Simulation summary

According to optB88-vdW//rev-vdW-DF2, CHNH2 on the (10-15) surface of ruthenium (remark: the same calculation in rev-vdW-DF2 missed its lab check) has a ΔE_f (vs. CH4(g), NH3(g), H2(g)) of 0.37 eV.